DFT results

greenockite (CdS), point defect Mg_Cd, 1 in 18 by BLYP (remark: doubtful: it includes the strain energy of another functional's geometry) -> ΔE_sub -1.8 eV
Cd3S2Se2Zn (space group Pm), point defect In_Cd (site 3 of 3), 1 in 12 by MACE-MPA-0 (machine-learned potential) -> ΔE_sub 0.5 eV
WGeSi (space group C2/m), As substituting for Ge, 1 in 12 by DFT (PBEsol) -> ΔE_sub 0.4 eV
willemite-II N4Si3 (space group I-43d), point defect S_N, 1 in 16 by MACE-MPA-0 (machine-learned potential) -> ΔE_sub 3.2 eV
AlAs2Ga (space group P-4m2), point defect Sn_Al, under +2% of biaxial strain in the (001) plane, 1 in 8 by r2SCAN meta-GGA (remark: doubtful: it includes the strain energy of another functional's geometry) -> ΔE_sub 2.0 eV
O4RuZr (space group Cmmm), point defect Bi_Ru, 1 in 4 by DFT (PBE) -> ΔE_sub -0.2 eV
MgCu3S2Se2 (space group P3m1), Ag substituting for Mg, 1 in 4 by r2SCAN+SOC (remark: doubtful: it includes the strain energy of another functional's geometry) -> ΔE_sub 3.4 eV
3R-CaSi2 (space group R-3m), As substituting for Si, 1 in 32 by PET-OMAD-S (machine-learned potential) -> ΔE_sub -0.2 eV
infinite-layer CaCuO2, point defect Sr_Ca, 1 in 8 by SCAN (remark: doubtful: it includes the strain energy of another functional's geometry) -> ΔE_sub 0.4 eV
Ba2NbO6Ti (space group Cmmm), point defect P_O (next to 2 Ti), 1 in 18 by DFT (PBE) (remark: doubtful: it includes the strain energy of another functional's geometry) -> ΔE_sub 5.6 eV
CdN2Zr (space group R-3m), point defect O_N, 1 in 14 by DFT (PBE) (remark: doubtful: it includes the strain energy of another functional's geometry) -> ΔE_sub -2.1 eV
MoNbW (space group P3m1), point defect Ti_Nb, 1 in 9 by r2SCAN meta-GGA -> ΔE_sub -0.1 eV
Ge3Ni2Pd2Si (space group Pm), point defect As_Si, 1 in 4 by optB88-vdW (remark: doubtful: it includes the strain energy of another functional's geometry) -> ΔE_sub 0.4 eV
hexagonal BaO3Ti, point defect In_Ti (site 2 of 2), 1 in 6 by DFT (PBEsol) (remark: doubtful: it includes the strain energy of another functional's geometry) -> ΔE_sub 6.5 eV
SnGe7 (space group P3m1), Bi substituting for Sn, 1 in 4 by DFT-LDA -> ΔE_sub 0.9 eV
MoNbS2Se2 (space group P3m1), point defect As_Se (next to 3 Mo), 1 in 8 by MS2 (remark: doubtful: it includes the strain energy of another functional's geometry) -> ΔE_sub 1.5 eV